DFT results

Q: What does DFT-r2SCAN give for Al-site Mg at an a-type TED in AlN (aluminum nitride) [P63mc] (Burgers vector 1/3⟨11-20⟩, line along [0001], glide plane (1-100), core structure: 4 ring, one defect per 10.0 Å of line) (remark: this method missed its lab check in Si; the clean core has a lower form, which was corrected for)?
A: The dislocation binding energy of the defect with charge -1, positive if attractive is 1.60 eV and the dislocation binding energy of the defect with charge 0, positive if attractive is 2.21 eV.

Q: What does r2SCAN+rVV10 give for the etch step (*N)2(*NH)SiF + H2O(g) → (*N)(*NH)SiF(OH) + *NH (H2O breaking the Si-N back bond (to *N)) on β-Si3N4(0001) with 6.0 OH and 6.0 NH per nm² (1.50 nm² cell) (remark: one edge is a state of the slab's back; the surface is metastable, as it has a lower form)?
A: The vacuum-referenced highest occupied eigenvalue of the slab prior to the step is -6.56 eV and the E_LUMO (slab, before reaction, vs. vacuum) is -1.94 eV.

Q: What does DFT-PBEsol give for polar orthorhombic (Pca21) ZrO2 with Ti on 18.8% of the cation sites (stress-free, one quasi-random Zr26Ti6O64 cell, single domain, axis 1 the long one and 3 along the polarization as counted from fluorite) (remark: not checked against measurements; uncertain, as one strain is very soft; functionals disagree widely)?
A: The piezoelectric coefficient d33 is -6.1 pm/V.

Q: What does RPBE//r2SCAN+rVV10 give for the reaction Zn* + CO(g) → Zn(CO)* at a top Zn atom (originally bonded to 4 F and 1 O) on fluorinated wurtzite ZnO (10-10) surface with an F coverage of 11.9 nm⁻² (A = 1.34 nm² per surface cell) (remark: not checked against measurements; the surface is metastable, as it has a lower form)?
A: The ligand uptake energy (negative = exothermic) is 0.21 eV.

Task: estimate the transition-state theory on r2SCAN+rVV10 result for (cyclopentadienyl)tris(dimethylamido)hafnium adsorbed on a full inhibitor layer of butanoic acid (bound by nPrCOOH + OH* → C4H7O2* + H2O; 5.0 per nm²) on amorphous HfO2 film surface with an areal OH density of 6.7/nm² (slab cell with a surface area of 1.19 nm²) (remark: not checked against measurements; one patch of a glass that a learned potential made; with estimated vibrations).
Answer: Arrhenius Ea for molecular desorption at 250 °C 0.67 eV, log10 of the attempt frequency for molecular desorption in s⁻¹ at 250 °C 19.1, log10 of the rate coefficient for molecular desorption in s⁻¹ at 150 °C 11.1 and log10 of the rate coefficient for molecular desorption in s⁻¹ at 250 °C 12.6

Task: estimate the DFT-r2SCAN result for (Na, Sc)-codoped w-ZnO with Na on 4.17% and Sc on 4.17% of cation sites (zero stress, single Zn44Na2Sc2O48 SQS, homogeneous polarization switching via the nonpolar h-BN-like phase) (remark: not checked against measurements).
Answer: polarization switching barrier 89.9 meV per formula unit, energy difference between the reversed and initial states at fixed dopant positions 3.2 meV per formula unit and spontaneous polarization Ps (half the switched charge along c) 82.4 μC/cm2

Q: What does rev-vdW-DF2//r2SCAN+rVV10 give for initially unpassivated TiN(100) with chlorine adsorbed to an areal density of 11.2 atoms/nm² (A = 0.71 nm² per surface cell) (remark: a rebuilt layer, which a real surface needn't reach)?
A: The electron work function is 6.18 eV and the change in surface work function compared with the surface before modification is 2.99 eV.

Task: estimate the DFT (LDA) result for vacancy-compensated Sc-doped Pca2₁ HfO2, Sc on 6.25% of cation sites and vacancies on 1.56% of O sites (fully relaxed, one Hf30Sc2O63 special quasirandom structure (SQS), single-domain, x_1 along the long axis and x_3 along P, with P referenced to fluorite) (remark: not checked against measurements).
Answer: stiffness tensor element c44 89 GPa, stiffness tensor element c55 94 GPa and stiffness tensor element c66 131 GPa

Q: What does rev-vdW-DF2//r2SCAN+rVV10 give for InMe3 adsorbed on bare monoclinic ZrO2(-111) (molecularly adsorbed at 0.75 per nm²) (remark: not checked against measurements)?
A: The electronic adsorption energy ΔE_ads, exothermic negative is -1.14 eV.

Task: estimate the HSE06 on r2SCAN geometries result for an O atom (bonded to 4 In at 2.14 to 2.33 Å) in amorphous In-Zn oxide (In:Zn = 2:1) (defect-free, quenched sample 2) (remark: such values missed their lab check; a learned potential made the glass).
Answer: ¹⁷O quadrupolar coupling constant C_Q 1.42 MHz

Task: estimate the DD-PBE0 result for an interstitial O2 molecule in amorphous In-Ga-Zn oxide (In:Ga:Zn = 4:2:3) (at a site beside a void where it rests at charge 0 as a triplet O2 molecule, with O bonded to In at 2.51 Å, In at 2.64 Å, and O bonded to no metal) (remark: a learned potential made the glass; not checked against measurements, and a related check on crystals missed; one site in one model).
Answer: defect correlation energy U_eff 0.60 eV

Q: What does PBEsol on HSE06 geometries give for a Co atom occupying a Si lattice site (CoSi) in 4H-SiC [P63mc] (4H polytype, charge -1, spin 2, on the hexagonal site of Si, about Cs symmetry, nucleus: C with 4 Si at 1.88 to 1.89 Å, 4.75 Å from the atom with the most spin, mean of 3 alike) (remark: the ground state is unsure; not a gapped ground state in this method)?
A: The isotropic HFCC for ¹³C is 3.37 MHz, the ¹³C anisotropic hyperfine parameter b (A∥ = a + 2b) is 0.64 MHz and the Voronoi atomic spin population ρ is 0.022 electrons.

Q: What does HSE06-D3(BJ)//r2SCAN+rVV10 give for the reaction Si2H6(g) → SiH3* + SiH3* (dissociative adsorption; the two halves go to the two atoms of one dimer) at whichever two nearby dimer atoms give the lowest path (bare Ge and bare Ge) on clean Ge(001)-2×1 (2.56 nm² cell) (remark: not checked against measurements)?
A: The pre-reaction adsorption energy, negative when bound is -0.75 eV and the ΔE_rxn from the separated reactants to the product is -2.12 eV.

Q: What does r2SCAN+rVV10 give for hydroxyl-covered β-Ga2O3(010) (5.8 bridging and 5.8 terminal OH/nm²) after OH-to-F ligand exchange at 11.6 sites/nm² (A = 1.37 nm² per surface cell) (remark: a rebuilt layer, which a real surface needn't reach; from a provisional projection)?
A: The ⟨ICOHP⟩ of intact Ga–O back bonds, before modification, surface Ga sites taking up 1 added F is -6.11 eV and the average Ga-O back-bond ICOHP after surface modification (unbroken bonds, surface Ga with 1 added F) is -6.10 eV.

Task: estimate the RPBE//r2SCAN+rVV10 result for initially clean NiSi(010) (Pnma setting, b the shortest axis) after adsorption of 0.9 F/nm² (A = 1.13 nm² per surface cell) (remark: a rebuilt layer, which a real surface needn't reach; the starting surface has a lower form).
Answer: electron work function 4.72 eV and change in surface work function compared with the surface before modification 0.17 eV

Task: estimate the DFT-PBEsol result for polar orthorhombic (Pca21) Hf0.25Zr0.75O2 with Ge on 6.25% of the cation sites (stress-free, one quasi-random Zr23Hf7Ge2O64 cell, single domain, axis 1 the long one and 3 along the polarization as counted from fluorite) (remark: not checked against measurements).
Answer: stiffness tensor element c11 307 GPa, stiffness tensor element c22 367 GPa, stiffness tensor element c33 371 GPa, stiffness tensor element c23 129 GPa, stiffness tensor element c13 98 GPa and stiffness tensor element c12 121 GPa

Task: estimate the PBE0-D3(BJ) result for gaseous TiCp2(OH)2.
Answer: total dipole moment 1.36 D, E_HOMO -6.46 eV, calculated energy difference between the LUMO and the HOMO 5.48 eV, zero-point vibrational energy (ZPVE) 519.2 kJ mol⁻¹, standard molar entropy at 298 K 448 J/(mol K) and harmonic ν̃ of the most intense IR band 826 cm⁻¹

Q: What does ωB97M-V//ωB97X-D3(BJ) give for H⁻ formation from gaseous SnHCl3 by electron-induced ion-pair dissociation, leaving SnCl3⁺ (remark: not checked against measurements)?
A: The thermodynamic threshold energy at 0 K is 10.85 eV.

Task: estimate the rev-vdW-DF2 result for the reaction Ru(cyclo[C(CH2CH3)CCHCHCH])(EtCp)* → Ru(EtCp)* + cyclo[C(CH2CH3)CCHCHCH]* on Ru(10-15) (remark: this method puts whole depositions too far uphill).
Answer: ΔEr (each adsorbed species calculated separately) -0.32 eV

Task: estimate the r2SCAN+rVV10//rev-vdW-DF2 result for the formation of OH* and adsorbed atomic carbon from COH* on silicon-terminated IrSi(011) in the b < a < c cell setting (remark: not checked against measurements).
Answer: ΔEr (each adsorbed species calculated separately) -0.56 eV

Task: estimate the r2SCAN ΔSCF on r2SCAN+rVV10 geometries result for an O atom (bonded to H and S; donating an H bond to O) of intact adsorbed MeSO3H on Mo(110), with half a layer of O in threefold hollows (2×1) (coverage 0.89 per nm²) (remark: not checked against measurements; at best metastable, as a reacted form is lower).
Answer: core-level O 1s binding-energy shift (relative to O bonded to H and S in gaseous MeSO3H, after adding the adsorbate-free surface's work function) -1.96 eV, initial-state part of the O 1s shift (relative to O bonded to H and S in gaseous MeSO3H, after adding the adsorbate-free surface's work function) 0.21 eV and final-state (screening) part of the O 1s shift (relative to O bonded to H and S in gaseous MeSO3H, after adding the adsorbate-free surface's work function) -2.17 eV

Task: estimate the optB88-vdW//rev-vdW-DF2 result for CHCHCCHCHC/Ni(111) (remark: the same calculation in rev-vdW-DF2 missed its lab check).
Answer: energy of formation from CH4(g) and H2(g) 6.71 eV

Q: What does DD-PBE0 on r2SCAN+rVV10 geometries give for TiO2 in the rutile structure ((110) film strained 25% of the way to the lattice of RuO2, space group Cmmm) (remark: not checked against measurements; its symmetry isn't settled)?
A: The calculated band-gap energy is 2.96 eV.

Q: What does DFT-r2SCAN give for Si at a substitutional site (SiC) in diamond (C) (neutral charge state)?
A: The Si off-site displacement Δr is 0.00 Å.